Relaxed structures from a DFT study of interstitial O near the interface of orthorhombic Hf0.5Zr0.5O2(100) on amorphous SiO2

They can include metastable forms and reference structures, such as a clean host or a free molecule. Learned potentials proposed many of the starting structures, and made any amorphous part.

A periodic cell (Hf25O175Si37Zr25, charge -2), relaxed in r2SCAN:
262
Lattice="11.3069 0 0 0.0483 11.343 0 0 0 25.8547" pbc="T T T"
O 6.494 1.223 0.032
O 11.266 10.144 0.048
O 2.892 6.003 0.115
O 9.717 8.005 0.102
O 4.955 7.634 0.212
O 9.496 2.216 0.336
O 0.403 6.812 0.293
O 7.261 8.808 0.285
O 4.875 4.15 0.354
O 2.498 10.91 0.385
Zr 9.089 4.17 0.924
Zr 2.381 1.802 0.965
Hf 1.099 5.001 0.951
Zr 6.93 10.834 1.037
Hf 3.636 9.32 1.076
Hf 10.209 0.475 1.237
Hf 5.95 2.815 1.278
Zr 4.638 5.834 1.296
Zr 11.338 8.558 1.301
Hf 8.233 7.414 1.453
O 4.236 1.622 1.771
O 6.597 6.154 1.833
O 10.925 3.854 1.902
O 1.947 8.459 1.883
O 8.715 10.48 2.002
O 0.925 1.072 2.433
O 2.022 3.382 2.442
O 5.437 10.075 2.351
O 7.672 3.366 2.472
O 3.138 5.577 2.622
O 8.885 5.636 2.618
O 9.932 7.904 2.637
O 6.551 1.039 2.653
O 4.212 7.891 2.66
O 11.038 10.221 2.701
O 0.705 6.225 2.94
O 9.741 1.564 3.015
O 5.253 4.079 2.991
O 3.059 10.705 3.017
O 7.516 8.416 3.155
Zr 4.661 0.505 3.531
Zr 0.229 2.793 3.529
Zr 7.055 5.131 3.64
Zr 2.45 7.338 3.618
Zr 9.26 9.664 3.787
Hf 5.673 8.602 3.944
Hf 1.254 10.898 3.922
Hf 7.954 1.821 3.989
Hf 3.419 4.058 3.982
Hf 10.307 6.284 4.024
O 3.507 1.954 4.442
O 10.33 4.216 4.535
O 5.78 6.512 4.494
O 1.245 8.787 4.495
O 8.083 11.11 4.576
O 0.496 1.259 5.023
O 5.074 10.352 5.026
O 7.292 3.559 5.079
O 2.767 5.799 5.114
O 9.596 8.045 5.131
O 1.676 3.534 5.228
O 8.458 5.821 5.245
O 6.168 1.312 5.297
O 3.934 8.091 5.264
O 10.72 10.367 5.289
O 9.177 2.01 5.748
O 4.667 4.231 5.725
O 0.208 6.502 5.74
O 6.957 8.82 5.736
O 2.457 11.062 5.718
Zr 2.321 1.78 6.243
Zr 9.117 4.076 6.279
Zr 4.583 6.341 6.257
Zr 0.097 8.62 6.264
Zr 6.854 10.908 6.274
Hf 10.379 0.626 6.592
Hf 5.865 2.882 6.64
Hf 1.381 5.109 6.642
Hf 8.134 7.423 6.598
Hf 3.665 9.686 6.591
O 6.432 6.22 7.123
O 1.946 8.551 7.138
O 4.144 1.725 7.184
O 10.959 3.969 7.181
O 8.684 10.835 7.195
O 0.827 1.134 7.6
O 7.628 3.434 7.738
O 3.152 5.65 7.705
O 9.905 7.962 7.679
O 5.406 10.239 7.675
O 11.053 10.215 7.83
O 8.793 5.69 7.859
O 4.292 7.982 7.871
O 6.539 1.16 7.977
O 2.007 3.385 7.952
O 9.769 1.754 8.437
O 5.243 3.948 8.436
O 0.764 6.259 8.358
O 7.525 8.553 8.369
O 3.069 10.821 8.384
Zr 0.182 2.892 8.942
Zr 6.946 5.23 8.906
Zr 2.511 7.435 8.868
Zr 9.23 9.747 8.881
Zr 4.746 0.648 8.953
Hf 1.222 10.841 9.133
Hf 10.22 6.439 9.18
Hf 7.934 1.945 9.344
Hf 3.427 4.057 9.338
Hf 5.702 8.72 9.285
O 5.692 6.618 9.698
O 1.218 8.778 9.658
O 10.315 4.369 9.834
O 3.533 1.978 10
O 8.291 11.292 9.993
O 0.637 1.221 10.121
O 2.733 5.837 10.274
O 9.614 8.172 10.261
O 5.159 10.477 10.271
O 7.301 3.72 10.432
O 8.412 6 10.41
O 10.719 10.398 10.364
O 6.192 1.476 10.642
O 1.602 3.559 10.647
O 3.894 8.223 10.564
O 11.321 6.566 11.032
O 7.016 8.967 10.972
O 4.66 4.31 11.069
O 2.266 10.849 11.134
O 9.166 2.228 11.155
Zr 0.15 8.69 11.446
Zr 2.182 1.571 11.516
Zr 9.051 4.302 11.492
Zr 4.465 6.42 11.456
Hf 9.995 0.434 11.66
Zr 6.755 10.982 11.684
Hf 8.249 7.584 11.838
Hf 1.241 5.283 11.856
Hf 5.912 3.064 12.109
O 6.399 6.401 12.17
O 1.84 8.252 12.314
Hf 3.369 9.527 12.299
O 10.868 4.018 12.531
O 0.264 1.503 12.627
O 8.481 11.132 12.613
O 3.01 5.83 12.854
O 9.899 8.216 12.9
O 11.001 10.363 12.944
O 3.474 1.009 12.982
O 8.79 5.836 13.002
O 5.176 10.405 13.106
O 6.092 1.289 13.156
O 4.627 7.766 13.203
O 1.893 3.294 13.291
O 7.452 3.831 13.251
Si 0.278 2.893 13.423
O 4.536 3.436 13.597
Si 6.12 7.268 13.581
O 7.309 8.311 13.557
Si 4.797 0.521 13.791
O 0.796 5.876 13.791
Si 10.349 9.325 14.015
Si 7.818 5.183 14.146
O 2.72 9.887 14.182
Si 2.274 6.144 14.336
Si 3.163 3.526 14.399
O 6.495 6.048 14.631
O 0.307 8.76 14.836
O 11.03 2.718 14.886
O 9.219 9.675 15.122
O 2.885 4.904 15.194
O 2.529 7.464 15.214
Si 1.883 8.958 15.181
O 4.757 0.678 15.423
O 2.85 2.363 15.497
O 8.71 5.017 15.484
O 0.376 0.334 15.986
Si 11.063 1.801 16.213
Si 4.1 1.839 16.376
O 9.5 7.414 16.438
O 5.051 3.167 16.51
O 9.513 1.59 16.628
Si 9.213 9.011 16.613
Si 9.412 5.823 16.71
O 1.798 9.582 16.701
O 10.81 5.072 17.05
Si 0.564 10.53 17.151
O 0.533 2.681 17.329
O 7.488 3.105 17.296
O 7.782 9.242 17.394
O 10.459 9.729 17.39
Si 6.027 3.63 17.71
O 3.705 1.414 17.897
Si 8.682 2.206 17.868
O 6.081 5.22 18.045
Si 11.066 3.866 18.121
O 8.627 5.619 18.091
O 0.832 0.026 18.504
O 8.049 0.999 18.717
O 9.711 3.153 18.697
Si 7.299 5.873 18.935
Si 7.065 8.993 18.862
O 5.547 2.847 19.036
O 7.274 7.444 19.206
O 5.457 9.154 19.175
Si 4.275 1.904 19.362
O 0.62 4.388 19.352
O 1.302 6.941 19.691
O 7.817 9.985 19.889
Si 8.443 0.104 20.006
O 0.541 9.391 20.024
Si 0.319 10.976 19.974
O 10.075 11.306 20.066
O 4.798 0.628 20.177
O 7.397 5.136 20.349
O 3.277 2.698 20.378
Si 1.115 5.491 20.395
O 3.088 8.794 20.412
Si 1.554 8.285 20.57
Si 4.699 8.861 20.611
O 2.553 5.106 20.971
O 1 0.413 21.159
O 5.003 4.458 21.179
O 7.969 0.865 21.311
O 5.215 7.502 21.326
Si 3.522 3.931 21.448
Si 6.529 4.661 21.625
O 0.113 5.631 21.659
O 5.087 9.992 21.704
Si 4.732 0.226 21.759
O 7.162 3.277 22.077
O 1.062 8.019 22.09
O 3.279 0.474 22.345
Si 7.261 1.726 22.463
Si 1.704 0.644 22.589
O 5.779 1.082 22.629
O 6.504 5.789 22.784
Si 0.439 6.706 22.846
Si 5.478 7.045 22.873
O 3.349 3.661 23.036
O 1.367 2.127 23.143
O 4.093 6.698 23.605
O 10.406 6.878 23.713
O 6.21 8.208 23.741
O 1.293 10.88 23.682
O 8.178 1.665 23.752
O 1.63 6.258 23.816
Si 2.47 2.841 24.146
Si 2.846 6.971 24.651
O 3.264 1.709 24.95
O 2.711 8.499 25.142
Si 10.199 6.497 25.301
Si 5.911 8.65 25.255
Si 1.176 11.027 25.284
Si 8.075 1.73 25.365
O 1.831 3.574 25.492
O 10.695 4.861 25.519
O 5.239 10.09 25.564
O 8.597 0.145 25.739
O 7.49 3.335 25.72
O 0.561 1.131 25.763
O 8.628 5.958 25.793

A periodic cell (Hf25O175Si37Zr25), relaxed in r2SCAN:
262
Lattice="11.3069 0 0 0.0483 11.343 0 0 0 25.8547" pbc="T T T"
O 8.749 5.837 0.031
O 6.667 1.008 0.146
O 2.885 6.032 0.105
O 11.244 10.134 0.061
O 4.931 7.632 0.202
O 0.111 6.381 0.315
O 7.249 8.798 0.267
O 9.215 1.746 0.36
O 4.806 4.095 0.425
O 2.469 10.902 0.365
Zr 2.372 1.796 0.942
Zr 9.134 4.037 0.934
Hf 3.552 9.277 1.062
Hf 1.38 5.026 1.233
Zr 11.299 8.413 1.155
Zr 4.649 5.837 1.279
Zr 6.813 10.665 1.271
Hf 10.447 0.498 1.419
Hf 5.874 2.746 1.356
Hf 8.238 7.337 1.393
O 4.204 1.552 1.782
O 10.99 3.838 1.81
O 6.587 6.154 1.823
O 1.877 8.322 1.828
O 8.774 10.662 1.762
O 5.3 10.027 2.401
O 0.896 1.039 2.458
O 2.026 3.318 2.512
O 7.631 3.277 2.459
O 3.058 5.515 2.539
O 9.908 7.866 2.542
O 8.847 5.59 2.642
O 6.447 0.979 2.748
O 4.174 7.827 2.664
O 11.04 10.138 2.667
O 5.236 4.058 2.994
O 0.699 6.186 2.99
O 7.484 8.604 2.987
O 2.983 10.646 3.012
O 9.777 1.621 3.069
Zr 4.561 0.461 3.611
Zr 0.207 2.817 3.602
Zr 7.053 5.081 3.653
Zr 2.429 7.341 3.667
Zr 9.256 9.652 3.707
Hf 7.925 1.788 4.016
Hf 3.426 4.034 4.026
Hf 10.267 6.275 4.032
Hf 5.658 8.553 3.966
Hf 1.224 10.858 3.978
O 3.508 1.967 4.471
O 10.325 4.216 4.524
O 5.81 6.5 4.471
O 1.248 8.779 4.495
O 8.093 11.07 4.514
O 0.493 1.261 5.036
O 5.063 10.31 5.03
O 7.279 3.532 5.073
O 2.773 5.781 5.078
O 9.565 8.057 5.055
O 1.667 3.53 5.245
O 6.185 1.27 5.344
O 8.461 5.796 5.254
O 3.931 8.063 5.266
O 10.711 10.356 5.265
O 9.163 1.992 5.745
O 4.671 4.221 5.726
O 0.189 6.505 5.726
O 6.955 8.784 5.681
O 2.477 11.067 5.698
Zr 2.299 1.782 6.295
Zr 9.096 4.054 6.319
Zr 4.577 6.321 6.29
Zr 0.067 8.61 6.283
Zr 6.852 10.866 6.291
Hf 10.361 0.614 6.614
Hf 8.116 7.403 6.605
Hf 3.649 9.669 6.618
Hf 5.853 2.853 6.675
Hf 1.355 5.111 6.658
O 6.425 6.21 7.114
O 1.924 8.543 7.121
O 4.131 1.717 7.194
O 10.945 3.964 7.173
O 8.679 10.816 7.168
O 0.821 1.112 7.612
O 9.888 7.939 7.646
O 7.618 3.416 7.736
O 3.134 5.646 7.683
O 5.402 10.222 7.67
O 11.034 10.204 7.832
O 8.774 5.674 7.863
O 4.278 7.967 7.865
O 6.523 1.146 7.996
O 1.987 3.379 7.952
O 0.749 6.252 8.349
O 7.509 8.55 8.331
O 9.758 1.746 8.421
O 5.231 3.942 8.43
O 3.057 10.803 8.375
Zr 6.938 5.211 8.933
Zr 2.502 7.424 8.884
Zr 9.209 9.734 8.899
Zr 4.742 0.631 8.982
Zr 0.17 2.881 8.969
Hf 10.209 6.418 9.191
Hf 1.211 10.828 9.155
Hf 5.697 8.703 9.3
Hf 7.928 1.923 9.369
Hf 3.418 4.031 9.362
O 1.208 8.768 9.646
O 5.693 6.606 9.687
O 10.303 4.356 9.829
O 3.519 1.964 9.994
O 8.273 11.274 9.966
O 0.61 1.211 10.136
O 9.607 8.155 10.239
O 2.727 5.821 10.263
O 5.142 10.457 10.281
O 7.296 3.703 10.433
O 8.408 5.982 10.417
O 10.708 10.383 10.369
O 3.889 8.201 10.544
O 1.596 3.545 10.644
O 6.183 1.454 10.656
O 7.026 8.957 10.943
O 11.314 6.553 11.026
O 4.657 4.296 11.064
O 2.26 10.845 11.128
O 9.169 2.212 11.152
Zr 2.176 1.56 11.537
Zr 9.041 4.289 11.515
Zr 4.456 6.406 11.461
Zr 0.147 8.674 11.455
Hf 10.021 0.428 11.68
Zr 6.749 10.965 11.707
Hf 8.248 7.573 11.846
Hf 1.236 5.277 11.871
Hf 5.906 3.052 12.14
O 6.391 6.4 12.162
O 1.845 8.238 12.291
Hf 3.373 9.519 12.307
O 10.868 4.009 12.529
O 0.273 1.501 12.649
O 8.485 11.122 12.596
O 3.01 5.827 12.852
O 9.899 8.21 12.893
O 11.006 10.349 12.947
O 3.487 1.013 12.976
O 8.784 5.831 13.009
O 5.175 10.403 13.115
O 6.097 1.281 13.176
O 4.621 7.772 13.184
O 1.899 3.303 13.282
O 7.454 3.832 13.25
Si 0.285 2.899 13.44
O 7.297 8.322 13.533
O 4.539 3.446 13.601
Si 6.112 7.271 13.575
Si 4.797 0.517 13.813
O 0.798 5.88 13.789
Si 10.355 9.309 14.024
Si 7.814 5.182 14.164
O 2.712 9.89 14.163
Si 2.276 6.151 14.342
Si 3.164 3.535 14.405
O 6.489 6.056 14.625
O 0.32 8.743 14.828
O 11.053 2.743 14.904
O 9.226 9.649 15.127
O 2.888 4.913 15.196
O 2.547 7.474 15.204
Si 1.89 8.962 15.184
O 4.74 0.679 15.438
O 2.85 2.37 15.489
O 8.696 5.009 15.5
O 0.379 0.348 15.982
Si 11.079 1.819 16.231
Si 4.086 1.849 16.392
O 9.535 7.391 16.439
O 5.057 3.16 16.535
O 9.524 1.625 16.628
Si 9.249 8.986 16.622
Si 9.414 5.806 16.729
O 1.813 9.601 16.691
O 10.809 5.051 17.055
Si 0.579 10.546 17.148
O 0.557 2.683 17.351
O 7.485 3.097 17.359
O 7.831 9.195 17.42
O 10.486 9.725 17.386
Si 6.019 3.615 17.756
O 3.643 1.447 17.903
Si 8.704 2.208 17.89
Si 11.087 3.868 18.145
O 6.079 5.204 18.103
O 8.626 5.611 18.109
O 0.837 0.047 18.497
O 8.096 0.966 18.711
O 9.737 3.147 18.728
Si 7.144 8.962 18.895
Si 7.312 5.844 18.982
O 5.509 2.824 19.07
O 5.546 9.184 19.17
O 7.304 7.414 19.284
Si 4.206 1.916 19.375
O 0.653 4.429 19.354
O 1.409 6.99 19.611
O 7.911 9.954 19.916
Si 8.488 0.093 20.01
O 0.562 9.409 20.021
Si 0.351 10.996 19.974
O 10.069 0.004 20.133
O 4.67 0.604 20.169
O 3.157 8.905 20.27
O 3.24 2.72 20.42
O 7.406 5.068 20.385
Si 1.17 5.565 20.352
Si 1.657 8.339 20.481
Si 4.745 8.908 20.573
O 2.597 5.161 20.965
O 1.064 0.441 21.139
O 7.958 0.882 21.289
O 5.039 4.368 21.295
O 5.186 7.527 21.312
Si 3.508 3.954 21.48
O 0.142 5.793 21.584
Si 4.686 0.232 21.75
Si 6.568 4.638 21.694
O 5.113 10.013 21.706
O 1.321 8.069 22.04
O 7.248 3.297 22.258
O 3.275 0.457 22.445
Si 7.242 1.703 22.444
Si 1.694 0.661 22.597
O 5.732 1.146 22.569
O 6.518 5.833 22.792
Si 0.515 6.847 22.769
Si 5.472 7.072 22.845
O 3.26 3.731 23.073
O 1.332 2.124 23.192
O 4.102 6.715 23.611
O 10.542 7.308 23.631
O 6.181 8.248 23.732
O 1.229 10.889 23.671
O 8.074 1.407 23.8
O 1.608 6.28 23.805
Si 2.397 2.905 24.176
O 10.289 5.03 24.179
Si 2.829 6.969 24.608
O 3.242 1.785 24.977
O 10.085 3.898 25.031
Si 10.114 6.495 25.03
O 2.633 8.482 25.15
Si 5.879 8.662 25.245
Si 7.882 1.869 25.307
Si 1.143 11.013 25.262
O 1.774 3.614 25.565
O 5.195 10.078 25.638
O 7.33 3.337 25.711
O 0.548 1.128 25.786
O 9.664 7.975 25.824

A periodic cell (Hf25O175Si37Zr25), relaxed in r2SCAN:
262
Lattice="11.3069 0 0 0.0483 11.343 0 0 0 25.8547" pbc="T T T"
O 2.996 5.93 0.043
O 9.798 7.945 0.138
O 6.724 1.032 0.2
O 5.075 7.608 0.173
O 7.378 8.855 0.18
O 0.06 10.076 0.225
O 5.091 4.155 0.331
O 0.505 6.778 0.254
O 2.616 10.852 0.342
O 9.835 2.214 0.606
Hf 1.196 4.962 0.934
Hf 3.676 9.196 0.943
Zr 2.444 1.754 0.983
Zr 9.135 4.215 0.953
Hf 5.968 2.758 1.341
Zr 4.673 5.809 1.301
Zr 6.842 10.635 1.331
Hf 10.527 0.446 1.437
Hf 8.222 7.416 1.404
Zr 0.069 8.393 1.436
O 4.292 1.668 1.815
O 8.81 10.757 1.803
O 6.609 6.22 1.873
O 2.006 8.561 1.904
O 10.944 3.965 1.959
O 2.026 3.34 2.445
O 7.673 3.354 2.415
O 5.24 10.11 2.384
O 0.909 1.069 2.474
O 3.023 5.575 2.532
O 8.878 5.645 2.61
O 4.253 7.827 2.623
O 9.782 7.958 2.657
O 6.521 1.011 2.761
O 11.043 10.185 2.796
O 5.237 4.142 2.948
O 0.631 6.518 2.901
O 7.414 8.805 2.891
O 9.813 1.621 3.144
O 3.005 10.898 3.136
Zr 0.223 2.85 3.612
Zr 2.472 7.395 3.626
Zr 4.613 0.571 3.658
Zr 7.051 5.148 3.665
Zr 9.254 9.733 3.782
Hf 7.98 1.837 4.021
Hf 3.399 4.108 3.988
Hf 5.647 8.633 3.967
Hf 1.262 10.921 4.048
Hf 10.273 6.343 4.061
O 3.531 2.064 4.503
O 5.845 6.581 4.484
O 1.299 8.846 4.545
O 10.349 4.289 4.551
O 8.098 11.152 4.57
O 5.078 10.373 5.048
O 0.514 1.314 5.077
O 7.302 3.58 5.05
O 2.772 5.845 5.076
O 9.578 8.117 5.11
O 1.664 3.599 5.224
O 8.455 5.862 5.244
O 3.945 8.124 5.255
O 10.706 10.406 5.33
O 6.18 1.333 5.351
O 6.997 8.852 5.65
O 4.697 4.298 5.696
O 0.2 6.557 5.729
O 9.175 2.053 5.781
O 2.477 11.133 5.788
Zr 2.311 1.857 6.311
Zr 9.111 4.113 6.319
Zr 4.585 6.374 6.282
Zr 0.089 8.663 6.306
Zr 6.858 10.936 6.313
Hf 10.373 0.671 6.647
Hf 8.124 7.465 6.619
Hf 3.658 9.719 6.634
Hf 5.852 2.919 6.665
Hf 1.365 5.166 6.658
O 6.43 6.271 7.12
O 4.145 1.778 7.21
O 10.958 4.013 7.184
O 1.943 8.593 7.152
O 8.684 10.873 7.204
O 0.834 1.171 7.638
O 7.618 3.469 7.728
O 3.144 5.697 7.683
O 9.899 7.989 7.672
O 5.411 10.268 7.677
O 2.005 3.431 7.94
O 8.784 5.724 7.858
O 4.292 8.013 7.873
O 11.046 10.252 7.861
O 6.535 1.194 7.997
O 7.513 8.601 8.335
O 9.768 1.794 8.446
O 5.235 4.001 8.423
O 0.76 6.3 8.353
O 3.079 10.841 8.413
Zr 6.945 5.259 8.928
Zr 2.515 7.47 8.894
Zr 9.223 9.779 8.914
Zr 4.755 0.678 8.987
Zr 0.188 2.927 8.974
Hf 10.217 6.462 9.196
Hf 1.228 10.866 9.169
Hf 5.703 8.746 9.309
Hf 7.936 1.967 9.368
Hf 3.429 4.081 9.36
O 5.699 6.65 9.699
O 1.216 8.804 9.664
O 10.302 4.396 9.827
O 3.53 2.012 10
O 8.287 11.318 9.993
O 0.626 1.25 10.141
O 2.739 5.864 10.27
O 9.61 8.195 10.254
O 5.167 10.502 10.279
O 7.3 3.741 10.422
O 8.41 6.022 10.415
O 10.716 10.423 10.387
O 1.595 3.594 10.621
O 3.898 8.248 10.568
O 6.189 1.494 10.656
O 11.32 6.591 11.026
O 7.033 8.989 10.955
O 4.664 4.335 11.063
O 2.257 10.87 11.15
O 9.166 2.249 11.166
Zr 2.184 1.595 11.528
Zr 9.046 4.324 11.508
Zr 4.467 6.446 11.472
Zr 0.148 8.711 11.462
Hf 10.009 0.46 11.693
Zr 6.756 10.998 11.708
Hf 1.246 5.318 11.866
Hf 8.25 7.602 11.853
Hf 5.911 3.08 12.124
O 6.398 6.421 12.177
O 1.84 8.263 12.316
Hf 3.357 9.547 12.339
O 10.877 4.046 12.515
O 0.28 1.53 12.64
O 8.483 11.153 12.62
O 3.014 5.865 12.859
O 9.909 8.225 12.895
O 3.486 1.029 12.966
O 8.793 5.854 13.009
O 10.996 10.377 12.967
O 5.176 10.419 13.111
O 6.092 1.306 13.174
O 1.917 3.349 13.228
O 7.459 3.849 13.232
O 4.63 7.788 13.215
Si 0.306 2.936 13.41
O 7.304 8.341 13.545
O 4.553 3.478 13.592
Si 6.124 7.287 13.594
Si 4.794 0.534 13.799
O 0.8 5.904 13.792
Si 10.35 9.323 14.03
Si 7.826 5.186 14.154
O 2.705 9.909 14.207
Si 2.275 6.181 14.349
Si 3.167 3.572 14.369
O 6.518 6.071 14.641
O 0.309 8.761 14.847
O 11.13 2.776 14.888
O 9.2 9.619 15.124
O 2.891 4.933 15.188
O 2.533 7.493 15.234
Si 1.874 8.982 15.222
O 4.704 0.67 15.424
O 2.816 2.385 15.416
O 8.721 4.955 15.473
O 0.34 0.314 15.983
Si 11.09 1.812 16.18
Si 4.012 1.836 16.345
O 9.522 7.338 16.444
O 9.511 1.682 16.494
O 5.01 3.114 16.553
Si 9.204 8.93 16.603
Si 9.41 5.749 16.718
O 1.763 9.603 16.741
O 10.803 5.009 17.092
Si 0.5 10.528 17.171
O 0.56 2.633 17.334
O 7.439 2.972 17.395
O 7.757 9.106 17.358
O 10.416 9.685 17.394
O 3.474 1.439 17.822
Si 8.717 2.119 17.823
Si 5.973 3.47 17.8
Si 11.075 3.791 18.144
O 8.571 5.505 18.057
O 6.022 5.046 18.191
O 0.665 0.049 18.533
O 8.243 0.766 18.55
O 9.724 3.05 18.703
Si 7.052 8.852 18.817
Si 7.289 5.74 18.968
O 5.461 2.577 19.057
O 5.443 9.024 19.088
O 7.262 7.316 19.217
Si 4.063 1.788 19.306
O 0.644 4.294 19.376
O 1.298 6.868 19.664
O 7.78 9.861 19.848
Si 8.483 11.305 19.929
O 4.3 0.366 20.008
O 0.611 9.345 19.974
Si 0.27 10.907 20.014
O 10.021 11.115 20.282
O 3.217 2.648 20.405
O 7.464 5.013 20.391
Si 1.155 5.421 20.38
O 3.121 8.682 20.401
Si 1.578 8.211 20.53
Si 4.729 8.767 20.541
O 2.62 5.09 20.946
O 7.794 0.876 21.069
O 0.958 0.36 21.193
O 5.065 4.322 21.216
O 5.28 7.433 21.28
Si 3.544 3.881 21.442
Si 4.526 0.094 21.591
O 5.145 9.937 21.596
Si 6.581 4.587 21.668
O 0.158 5.552 21.655
O 1.08 7.965 22.058
O 5.492 1.227 22.208
Si 7.043 1.638 22.236
O 7.23 3.229 22.235
O 3.196 0.173 22.451
Si 1.642 0.503 22.635
O 6.557 5.75 22.792
Si 0.473 6.652 22.811
Si 5.54 7.011 22.825
O 3.324 3.631 23.033
O 1.415 1.992 23.225
O 4.154 6.655 23.548
O 7.693 1.151 23.627
O 10.451 6.842 23.703
O 6.251 8.209 23.677
O 1.172 10.758 23.73
O 1.668 6.19 23.779
Si 2.519 2.778 24.156
Si 2.904 6.885 24.572
O 3.4 1.748 25.012
Si 7.822 1.735 25.092
O 2.781 8.412 25.09
Si 5.998 8.653 25.191
Si 10.267 6.468 25.284
Si 1.231 10.915 25.327
O 9.396 1.264 25.43
O 1.846 3.515 25.506
O 10.723 4.837 25.527
O 7.654 3.257 25.568
O 5.312 10.069 25.591
O 0.698 1.053 25.8
O 8.651 5.942 25.781
